DFT results

Q: What does r2SCAN give for an In atom (neighbours O at 2.08, 2.08, 2.09, 2.12 and 2.28 Å; nearest metal Ga at 3.00 Å; 2.53 Å from the defect) at an O vacancy holding two H (charge +1; as two H on metals; the missing O was bonded to 3 In and 1 Zn; nearest metals Zn at 1.7 Å, In at 2.3 Å, In at 2.3 Å, In at 2.5 Å and Zn at 3.0 Å) in InGaZnO4 with an amorphous structure (remark: a learned potential made the glass; the structure isn't a minimum in HSE06; this form is never the stable one in HSE06)?
A: The s-like net spin within the atom's PAW radius is -0.001 electrons, the p component of the local spin magnetization in the PAW sphere is 0.000 electrons and the on-site d spin population (PAW sphere) is 0.001 electrons.

Task: estimate the ωB97M-V//ωB97X-D3(BJ) result for the gas-phase dissociation TiCl2(NEtMe)⁻ → TiCl(NEtMe) + Cl⁻ (remark: not checked against measurements).
Answer: dissociation energy at 0 K 2.54 eV

Task: estimate the LAK on r2SCAN geometries result for an O atom (neighbours Ga at 1.84 Å (which has 3 O), Zn at 1.88 Å (4 O), Zn at 1.88 Å (4 O); 3.22 Å from the defect) at an O vacancy holding one H (charge 0; as H on metal; the missing O was bonded to 3 Ga; nearest metals Ga at 1.7 Å, Ga at 1.9 Å, Ga at 2.1 Å, Zn at 2.6 Å and Zn at 3.4 Å) in amorphous ternary oxide containing gallium and zinc in a mole ratio of 1 to 2 (remark: not checked against measurements; a learned potential made the glass; it may ionize in a larger cell; this form is never the stable one in HSE06).
Answer: isotropic ¹⁷O hyperfine constant a_iso -51.1 MHz, smallest-magnitude principal component of the oxygen-17 hyperfine interaction -39.8 MHz, intermediate-magnitude principal value of the ¹⁷O hyperfine tensor -40.0 MHz and principal ¹⁷O HFCC (largest in magnitude) -73.5 MHz

Q: What does ωB97M-V//ωB97X-D3(BJ) give for the gas-phase dissociative electron attachment e⁻ + n-C5H12 → CH3CH2CH2CH2CH2⁻ + H (parent molecule: pentane) (remark: not checked against measurements)?
A: The thermochemical reaction threshold ΔE(0 K) is 4.31 eV.

Q: What does r2SCAN give for the Ti_{Ru} defect in CsCl-type ruthenium aluminide (remark: not checked against measurements)?
A: The diagonal component of the isotropic elastic dipole tensor, P_11 = P_22 = P_33 (positive for lattice expansion) is 6.9 eV.

Q: What does r2SCAN with HSE06 band edges give for the Fe_{Ge} defect in zinc-blende GeSi (remark: less sure for a partly filled d or f shell; this method missed its lab check)?
A: The (0/−) charge transition level above the VBM is 0.58 eV and the (0/−) charge transition level below the CBM is 0.52 eV.

Task: estimate the PBEsol result for the densely packed, square-faceted A step on the (111) facet of copper (Cu) (Fm-3m) (vicinal model: unreconstructed (557), single-height steps, terrace width = 12.4 Å) (remark: such dipoles came out smaller than the few measured ones).
Answer: dipole moment per step-edge period μ_step (positive for a work function decrease) 0.126 D

Q: What does optB88-vdW on rev-vdW-DF2 geometries give for an ordered monolayer of the carboxylic acid C13H10O2 (R-COOH → RCOO* + ½ H2, R = biphenyl-4-yl) on pristine Mo(110) (grafting density 3.58 molecules/nm², 1 per simulation cell) (remark: not checked against measurements; a carboxylate has bent over, and binds through its carbon too)?
A: The reaction energy per molecule relative to the uncoated surface and gas-phase molecules (negative = favorable) is -3.17 eV.

Task: estimate the rev-vdW-DF2 with HSE06 band edges result for Sb on S's site in zinc-blende ZnS (F-43m) (with the pure elements as reservoirs) (remark: not checked against measurements).
Answer: E_form (E_F at midgap) 3.42 eV and favored charge state for the Fermi level at the gap center -1 e

Task: estimate the RPBE result for Ni3Sn (P63/mmc).
Answer: cell parameter a 5.3622 Å and c lattice constant 4.2955 Å
In experiments on it, a = 5.309, c = 4.255 Å (Mg3Cd type (D0_19), low-temperature form, Sn-rich limit of homogeneity range).

Q: What does RPBE//rev-vdW-DF2 give for an ε-TaN(10-11) slab with a layer of C adatoms on its N-terminated surface (lateral cell area: 1.12 nm²) (remark: not checked against measurements; the surface itself rearranges)?
A: The average formation energy per adsorbate with respect to CH4 and H2 gases, 8.9 adsorbates/nm² is 3.09 eV, the average formation energy per adsorbate with respect to CH4 and H2 gases, 9.8 adsorbates/nm² is 3.13 eV, the average formation energy per adsorbate with respect to CH4 and H2 gases, 10.7 adsorbates/nm² is 3.22 eV and the average formation energy per adsorbate with respect to CH4 and H2 gases, 11.6 adsorbates/nm² is 3.38 eV.

Q: What does transition-state theory on optB88-vdW//r2SCAN+rVV10 give for HfCl4 adsorbed on a full inhibitor layer of (dimethylamino)trimethylsilane (bound by SiMe3(NMe2) → SiC4H12N* + CH3*; 0.9 per nm²) on bare a-Al2O3 (cell footprint 1.11 nm², gas pressure set to 10 Pa) (remark: not checked against measurements; one patch of a glass that a learned potential made; with estimated vibrations)?
A: The log10 θ_eq of the intact molecule at 250 °C, neglecting reactions is 0.0.

Task: estimate the RPBE//rev-vdW-DF2 result for SiH2I adsorbed on Ru/Si-terminated CsCl-type RuSi(110) precovered with 6.2 CO per nm² (lateral cell area: 0.97 nm²) (remark: the same calculation in rev-vdW-DF2 missed its lab check on clean surfaces).
Answer: formation energy w.r.t. SiH4(g) + HI(g) + H2(g) -0.72 eV and coverage-induced change in adsorption energy from the clean surface (positive if weaker) 0.70 eV

Q: What does r2SCAN give for InGaZnO4 (space group R3m) doped with 3.1×10²¹ cm⁻³ W on 25% of the Zn sites (Ga/Zn layer-ordered crystal, periodic neutral dopants on C_s sites, pristine r2SCAN cell, no SOC) (remark: not checked against measurements; another form is close in energy, and other methods may prefer it; its carriers are neither clearly free nor bound; the valence band edge is ill-defined)?
A: The energy of the lowest majority-spin VBM-derived level relative to the undoped VBM is -1.170 eV, the majority-spin VB edge spectral weight in the lowest split component is 8 %, the doping-induced energy shift of the second-lowest VBM sublevel, majority spin is -1.062 eV, the spectral weight of the second-lowest-energy component of the split valence band maximum in the majority-spin channel is 7 %, the shift on doping of the third-lowest level into which the valence band edge splits (majority spin) is -0.941 eV and the spectral weight of the third-lowest level into which the valence band edge splits (majority spin) is 9 %.

Task: estimate the HSE06 result for the (N_{i} + C_{i}) complex in 4H-silicon carbide (4H polytype, charge 0, spin 1/2, about C1 symmetry, nucleus: C with 2 C at 1.43 to 1.50 Å and 1 Si at 1.72 Å, part of the defect and with the most spin) (remark: this charge is never the stable one).
Answer: smallest-magnitude principal component of the carbon-13 HFC tensor 4.29 MHz, principal ¹³C hyperfine coupling constant of intermediate magnitude 5.51 MHz, principal ¹³C hyperfine coupling constant of largest magnitude 157 MHz and core spin-polarisation contribution to the ¹³C Fermi contact term -59.0 MHz

Task: estimate the ωB97M-V//r2SCAN+rVV10 result for the reaction NH3(g) → NH2* + H* (dissociative adsorption; NH2 goes to the Ga atom and H to the N atom) at two bonded surface atoms (bare Ga and bare N) on In0.25Ga0.75N(10-10) surface without adsorbates (lateral cell area of 1.39 nm²) (remark: r2SCAN+rVV10 missed its lab check on barriers; one random arrangement of the alloy).
Answer: E_a from the adsorbed state 0.93 eV, TS energy vs. separated reactants -0.64 eV and reverse barrier height E_b,rev 1.42 eV

Q: What does r2SCAN + Boltzmann transport with a constant mean free path give for Ir4Si5 (P2_1/m) (r2SCAN-optimized geometry with lattice parameters b < a < c) (remark: this method missed its lab check; so anisotropic that a polycrystal's value can lie far from the mean)?
A: The Hall carrier concentration n_H at 295 K (from the magnitude of the mean R_H) is 1.51 ×10²² cm⁻³ and the Hall mobility μ_H at 295 K per nanometer of mean free path is 1.42 cm2/V·s.

Task: estimate the LAK result for vanadium aluminum carbide MAX phase (P6_3/mmc) (remark: not checked against measurements).
Answer: spin-summed Fermi surface area 26.5 Å⁻², average Fermi velocity 4.08 ×10⁵ m/s and N(E_F) 0.605 states/(eV atom)

Q: What does r2SCAN+rVV10 on rev-vdW-DF2 geometries give for an ordered monolayer of the amine C12H27N (R-NH2 → RNH2*, R = dodecyl) on uncoated TiN(100) substrate (remark: not checked against measurements; a small difference, which magnifies errors)?
A: The energy change per molecule added on taking the packing density from 3.20 to 3.74 per nm² (negative if energy is released) is -1.7 eV and the energy change per molecule added on taking the packing density from 3.74 to 4.48 per nm² (negative if energy is released) is -1.6 eV.

Q: What does transition-state theory on HSE06-D3(BJ)//r2SCAN+rVV10 give for the reaction O-H* + HfCl4 → O-HfCl3* + HCl at a full inhibitor layer of butylamine (bound by BuNH2 + OH* → C4H10N* + H2O; 4.2 per nm²), less one molecule per cell, on amorphous HfO2 with 6.7 OH per 100 Å² of surface (cell footprint 1.19 nm², gas pressure set to 10 Pa) (remark: not checked against measurements; an unconfirmed saddle; one patch of a glass that a learned potential made; the separated products may be too high; with estimated vibrations)?
A: The common logarithm of the net per-site reaction rate in s⁻¹ at 150 °C, competition from other reactions ignored is -0.4, the common logarithm of the net per-site reaction rate in s⁻¹ at 250 °C, competition from other reactions ignored is 2.2 and the common logarithm of the net per-site reaction rate in s⁻¹ at 350 °C, competition from other reactions ignored is 3.7.

Q: What does LDA on r2SCAN+rVV10 geometries give for a free-standing ZrO2 slab (parent phase: polar orthorhombic Pca21, orientation: (100), cation layers: 6) (P ∥ c, 1 × (O → NH) per face, 26 Å² cell) (remark: not checked against measurements)?
A: The surface formation energy (mean of both faces, relative to the crystal and free NH3 and H2O at 0 K) is 2.37 J/m2, the ΔE vs. bulk m-phase (P21/c) and free NH3 and H2O at 0 K is 673.8 meV per cation, the energy of the uncleaved crystal above the bulk monoclinic phase (space group P21/c) is 40.1 meV per cation and the ΔE per O → NH substitution vs. the bare slab (NH3 in, H2O out, negative if favorable) is 1.012 eV.

Task: estimate the ωB97M-V/SMD//B3LYP-D4 result for the third transition state in the aqueous cleavage of the Si-N bond of Si(NH2)3-NHSi(NH2)3 (a cluster model of silicon nitride) by HF with H3O⁺ (3 further explicit waters, etchant at 1 mol/L, its parts already together, associative path; at this point: Si-O forms).
Answer: bond order (Wiberg) of the Si–N linkage to the departing fragment 0.74, IAO-derived charge of the silicon center 1.79 e, IAO charge q(N) of the leaving atom -1.19 e and Wiberg bond order of the Si–O bond being formed 0.15

Task: estimate the r2SCAN+rVV10 result for wurtzite ZnO(10-10) with 17.9 H/nm² adsorbed on the bare surface (A = 1.34 nm² per surface cell) (remark: a rebuilt layer, which a real surface needn't reach).
Answer: back-bond scission count per cell 18

Q: What does r2SCAN give for GaAs (F-43m) (in shear on (111) along [-1-12], other stresses relaxed)?
A: The minimum phonon frequency over q-points commensurate with a small supercell at a shear strain of 28% (excluding acoustic modes at Γ, imaginary given as negative) is 1.34 THz.